Simulation summary

Formula; System; Functional; Remark; Result
bare amorphous HfO2; MoO2Cl2 adsorbed, 1.19 nm² cell; transition-state theory on ωB97M-V//r2SCAN+rVV10; "not checked against measurements; one patch of a glass that a learned potential made"; "Arrhenius activation energy of molecular desorption (250 °C) 2.97 eV; log10 of the rate constant of molecular desorption in s⁻¹ (150 °C) -17.4; log10 of the rate constant of molecular desorption in s⁻¹ (250 °C) -10.6; log10 of the rate constant of molecular desorption in s⁻¹ (350 °C) -6.0; log10 of the rate constant of molecular desorption in s⁻¹ (450 °C) -2.8"
clean (001) surface of C54-type TiSi2; "tricarbonyl(trimethylenemethane)ruthenium adsorbed on a full inhibitor layer of trimethoxy(propyl)silane (bound by Si(nPr)(OMe)3 → SiC5H13O2* + CH3O*; 1.3 per nm²), less one molecule per cell,, slab cell with a surface area of 1.57 nm²"; transition-state theory on optB88-vdW//r2SCAN+rVV10; "not checked against measurements; the slab has a lower form; with estimated vibrations"; "Arrhenius activation energy of molecular desorption (250 °C) 3.12 eV; log10 of the rate constant of molecular desorption in s⁻¹ (150 °C) -18.0; log10 of the rate constant of molecular desorption in s⁻¹ (250 °C) -10.9; log10 of the rate constant of molecular desorption in s⁻¹ (350 °C) -6.1"
bare copper(111); bis(dimethylamino)dimethylsilane adsorbed, slab cell with a surface area of 0.88 nm²; transition-state theory on r2SCAN+rVV10; -; "Arrhenius activation energy of molecular desorption (250 °C) 1.07 eV; log10 of the prefactor of molecular desorption in s⁻¹ (250 °C) 19.7; log10 of the rate constant of molecular desorption in s⁻¹ (150 °C) 6.9; log10 of the rate constant of molecular desorption in s⁻¹ (250 °C) 9.4; log10 of the rate constant of molecular desorption in s⁻¹ (350 °C) 11.0; log10 of the rate constant of molecular desorption in s⁻¹ (450 °C) 12.2"
amorphous Ta2O5 surface with an OH density of 4.7 nm⁻²; "bis(ethylcyclopentadienyl)ruthenium adsorbed on a full inhibitor layer of acetic acid (bound by AcOH + OH* → C2H3O2* + H2O; 3.9 per nm²), less one molecule per cell,, slab cell with a surface area of 1.27 nm²"; transition-state theory on optB88-vdW//r2SCAN+rVV10; "not checked against measurements; one patch of a glass that a learned potential made; the slab has a lower form; with estimated vibrations"; "Arrhenius activation energy of molecular desorption (250 °C) 1.59 eV; log10 of the rate constant of molecular desorption in s⁻¹ (150 °C) -0.7; log10 of the rate constant of molecular desorption in s⁻¹ (250 °C) 3.0; log10 of the rate constant of molecular desorption in s⁻¹ (350 °C) 5.4"
amorphous WO3 with 4.1 OH/nm² (model of the native oxide on W); "H2O adsorbed on a full inhibitor layer of butanethiol (bound by BuSH + OH* → C4H9S* + H2O; 4.1 per nm²), slab cell with a surface area of 1.46 nm²"; transition-state theory on optB88-vdW//r2SCAN+rVV10; "r2SCAN+rVV10 missed its lab check on layers' densities and losses; one patch of a glass that a learned potential made"; "Arrhenius activation energy of molecular desorption (250 °C) 0.44 eV; log10 of the rate constant of molecular desorption in s⁻¹ (150 °C) 9.5; log10 of the rate constant of molecular desorption in s⁻¹ (250 °C) 10.5; log10 of the rate constant of molecular desorption in s⁻¹ (350 °C) 11.2; log10 of the rate constant of molecular desorption in s⁻¹ (450 °C) 11.7"
bare Ru(0001); pentanenitrile adsorbed, 1.01 nm² cell; transition-state theory on r2SCAN+rVV10; -; "Arrhenius activation energy of molecular desorption (250 °C) 2.47 eV; log10 of the prefactor of molecular desorption in s⁻¹ (250 °C) 18.8; log10 of the rate constant of molecular desorption in s⁻¹ (150 °C) -10.7; log10 of the rate constant of molecular desorption in s⁻¹ (250 °C) -5.0; log10 of the rate constant of molecular desorption in s⁻¹ (350 °C) -1.2; log10 of the rate constant of molecular desorption in s⁻¹ (450 °C) 1.5"
clean TiN(100); bis(tert-butylimido)bis(dimethylamido)molybdenum adsorbed, slab cell with a surface area of 1.78 nm²; transition-state theory on optB88-vdW//r2SCAN+rVV10; not checked against measurements; "Arrhenius activation energy of molecular desorption (250 °C) 3.86 eV; log10 of the rate constant of molecular desorption in s⁻¹ (150 °C) -21.3; log10 of the rate constant of molecular desorption in s⁻¹ (250 °C) -12.5; log10 of the rate constant of molecular desorption in s⁻¹ (350 °C) -6.5; log10 of the rate constant of molecular desorption in s⁻¹ (450 °C) -2.2"
SiOCH model surface of methylated a-SiO2 (2.8 Si-CH3/nm², 1.4 OH/nm²); hexamethyldisilazane adsorbed, slab cell with a surface area of 1.45 nm²; transition-state theory on ωB97M-V//r2SCAN+rVV10; "not checked against measurements; one patch of a glass that a learned potential made; the slab may have a lower form"; "Arrhenius activation energy of molecular desorption (250 °C) 0.90 eV; log10 of the rate constant of molecular desorption in s⁻¹ (150 °C) 8.0; log10 of the rate constant of molecular desorption in s⁻¹ (250 °C) 10.1; log10 of the rate constant of molecular desorption in s⁻¹ (350 °C) 11.5; log10 of the rate constant of molecular desorption in s⁻¹ (450 °C) 12.5"
bare tungsten(110); "dicarbonyl(methylcyclopentadienyl)(nitrosyl)molybdenum adsorbed on a full inhibitor layer of butanethiol (bound by BuSH → C4H9* + S* + ½ H2; 2.7 per nm²), less one molecule per cell,, slab cell with a surface area of 1.48 nm²"; transition-state theory on r2SCAN+rVV10; "not checked against measurements; with estimated vibrations"; "Arrhenius activation energy of molecular desorption (250 °C) 0.91 eV; log10 of the prefactor of molecular desorption in s⁻¹ (250 °C) 17.9; log10 of the rate constant of molecular desorption in s⁻¹ (150 °C) 7.0; log10 of the rate constant of molecular desorption in s⁻¹ (250 °C) 9.1; log10 of the rate constant of molecular desorption in s⁻¹ (350 °C) 10.5"
native copper oxide modeled as Cu2O(100) with 5.6 bridging OH nm⁻²; Mo(CO)6 adsorbed, slab cell with a surface area of 1.43 nm²; transition-state theory on HSE06-D3(BJ)//r2SCAN+rVV10; not checked against measurements; "Arrhenius activation energy of molecular desorption (250 °C) 0.56 eV; log10 of the rate constant of molecular desorption in s⁻¹ (150 °C) 10.1; log10 of the rate constant of molecular desorption in s⁻¹ (250 °C) 11.4; log10 of the rate constant of molecular desorption in s⁻¹ (350 °C) 12.2; log10 of the rate constant of molecular desorption in s⁻¹ (450 °C) 12.8"
amorphous Si3N4 surface with 4.3 NH2 nm⁻² and 4.3 NH nm⁻²; Mo(CO)6 adsorbed, slab cell with a surface area of 1.16 nm²; transition-state theory on ωB97M-V//r2SCAN+rVV10; "not checked against measurements; one patch of a glass that a learned potential made; the slab has a lower form"; "Arrhenius activation energy of molecular desorption (250 °C) 0.49 eV; log10 of the rate constant of molecular desorption in s⁻¹ (150 °C) 10.9; log10 of the rate constant of molecular desorption in s⁻¹ (250 °C) 12.1; log10 of the rate constant of molecular desorption in s⁻¹ (350 °C) 12.8"
bare molybdenum(110); "MoOCl4 adsorbed on a full inhibitor layer of 3-hexyne (bound by hexyne → C6H9* + ½ H2; 3.3 per nm²), less one molecule per cell,, slab cell with a surface area of 1.54 nm²"; transition-state theory on optB88-vdW//r2SCAN+rVV10; "not checked against measurements; with estimated vibrations"; "Arrhenius activation energy of molecular desorption (400 °C) 4.19 eV; log10 of the rate constant of molecular desorption in s⁻¹ (250 °C) -22.8; log10 of the rate constant of molecular desorption in s⁻¹ (400 °C) -13.8; log10 of the rate constant of molecular desorption in s⁻¹ (550 °C) -8.1"